{"formula": "Si(100)-(2×1) with each dimer carrying OH on one atom and H on the other, OH always on the same side of the row", "case": "reaction O-H* + GaMe3 → O-GaMe2* + CH4 (first ligand exchange), surface cell area 1.18 nm²", "xc": "RPBE//r²SCAN+rVV10", "remark": "r2SCAN+rVV10 missed its lab check on barriers", "activation energy from the adsorbed state [eV]": 0.55, "relative energy of the transition state (zero = separated reactants) [eV]": 0.77, "E_b,rev referenced to the adsorbed products [eV]": 1.52}
{"formula": "a-InGaZnO₄ at a low density of 5.24 g/cm³", "case": "In atom (bonded to 6 O; to 5 O without the defect; 3.13 Å from the defect) at interstitial H (charge -1; as a hydroxyl; nearest metals Ga at 2.5 Å, In at 2.6 Å, In at 2.8 Å, In at 2.8 Å and In at 3.1 Å)", "xc": "HSE06 on r²SCAN geometries", "remark": "such values missed their lab check, which had only other elements; a learned potential made the glass; metals trap two of the electrons, and in HSE06 such forms are almost never as stable as charge +1", "nuclear quadrupole interaction constant C_Q(¹¹⁵In) [MHz]": 227}
{"formula": "fluorine substituting for oxygen in amorphous indium gallium zinc oxide (In:Ga:Zn = 1:3:2)", "case": "at an O site with original Ga–O bond lengths of 1.87, 1.87 and 1.88 Å, E_F at the CBM, referenced to ½F₂ and ½O₂", "xc": "HISS", "remark": "a learned potential made the glass; not checked against measurements; one site in one model", "formation energy in charge state +1 [eV]": 0.89, "formation energy in charge state -1 [eV]": 1.59}
{"formula": "rock salt GaN with Zn on 33.3% of the cation sites and Ta on 16.7% of the cation sites", "case": "stress-free, one quasi-random Ga24Zn16Ta8N48 cell", "xc": "HSE06 on r²SCAN+rVV10 geometries", "remark": "the same calculation in r2SCAN+rVV10 missed its lab check", "E − E_wz [meV per formula unit]": 505.4}
{"formula": "amorphous oxide with a metal composition of In:Ga:Zn = 2:3:1", "case": "O atom (bonded to 1 In and 3 Ga; 3.26 Å from the defect) at interstitial H (charge -1; as a hydroxyl; nearest metals Ga at 2.5 Å, Ga at 2.6 Å, Ga at 2.6 Å, In at 2.9 Å and In at 2.9 Å)", "xc": "HSE06 on r²SCAN geometries", "remark": "such values missed their lab check; a learned potential made the glass; it may ionize in a larger cell; metals trap two of the electrons, and in HSE06 such forms are almost never as stable as charge +1", "C_Q (e²qQ/h) of ¹⁷O [MHz]": 2.74}
{"formula": "amorphous oxide with a metal composition of In:Ga:Zn = 3:1:2", "case": "O atom (neighbours Zn at 1.89 Å (which has 4 O), In at 2.05 Å (4 O), In at 2.08 Å (5 O); 3.48 Å from the defect) at interstitial H (charge -1; as H on metal; nearest metals Zn at 1.7 Å, In at 2.0 Å, Ga at 2.9 Å, Zn at 2.9 Å and Zn at 3.2 Å)", "xc": "HSE06 on r²SCAN geometries", "remark": "such values missed their lab check; a learned potential made the glass; usually not the lowest form at this charge", "C_Q (e²qQ/h) of ¹⁷O [MHz]": 6.56, "asymmetry η_Q of the quadrupole coupling tensor": 0.13}
{"formula": "cubic RuAl", "sg": "Pm3̄m, #221", "case": "Rh_{Al} center", "xc": "r²SCAN + defect scattering theory", "remark": "not checked against measurements", "Δρ_0/c in the dilute limit [μΩ cm per at.%]": 7.09}
{"formula": "reaction [Ga(HO₂)(H₂O)₅]²⁺ ⇌ [Ga(HO₂)(OH)(H₂O)₄]⁺ + H⁺ in aqueous solution", "case": "ligand, in any protonation state: peroxide", "xc": "ωB97M-V/SMD//B3LYP-D4 with 12 explicit outer waters", "remark": "this method missed its lab check; the method's mean absolute error on like measurements is 1.6 log units", "acid dissociation constant (pKa) at 25 °C": 5.7, "standard molar Gibbs energy of reaction at 25 °C [kJ mol⁻¹]": 32.8}
{"formula": "methyl-terminated amorphous SiO₂ with residual OH (2.8 Si-CH₃ and 1.4 OH per nm²), a model of SiOCH", "case": "reaction O-H* + benzaldehyde → O-(benzaldehyde·H)*, 1.45 nm² surface unit cell", "xc": "optB88-vdW//r²SCAN+rVV10", "remark": "r2SCAN+rVV10 missed its lab check on barriers; one patch of a glass that a learned potential made; the slab may have a lower form", "ΔE_TS (vs. separated reactants) [eV]": 0.46}
{"formula": "the gas-phase abstraction TiBr4 + CH3 → TiBr3 + CH3Br", "xc": "PW6B95-D3(BJ)//ωB97X-D3(BJ)", "remark": "the same calculation in ωB97M-V missed its lab check on transition metals' reaction enthalpies", "enthalpy of reaction at 298 K [kJ mol⁻¹]": 0.4}
{"formula": "the gas-phase dissociative ionization e⁻ + Nb(O)Me2 → NbMe2 + O⁺ + 2 e⁻", "xc": "PBE0-D3(BJ)//ωB97X-D3(BJ)", "remark": "not checked against measurements", "0 K thermochemical threshold energy [eV]": 21.36}
{"formula": "oxygen-vacancy–hydrogen complex near the interface of an amorphous HfO₂ film on amorphous In₂O₃", "case": "d_int = 6.5 Å (in a-In₂O₃, from interface #1)", "xc": "r2SCAN", "remark": "one site in one model; a lower structure may be missing; the passivant doesn't stay bonded at the defect; a nearby site is lower; a lower state of another sort isn't counted; its depth differs with its charge; not checked against measurements", "E_bind (> 0 if bound) relative to interstitial H 4.9 Å into amorphous In₂O₃, E_F at VBM (a-In₂O₃) [eV]": -0.10, "binding energy of H relative to interstitial H at 4.9 Å into the amorphous In₂O₃, positive for bound, E_F at the a-In₂O₃ midgap [eV]": -0.10, "binding energy relative to interstitial H 4.9 Å into amorphous In₂O₃, bound positive, Fermi level at the amorphous In₂O₃ conduction band edge [eV]": -0.10}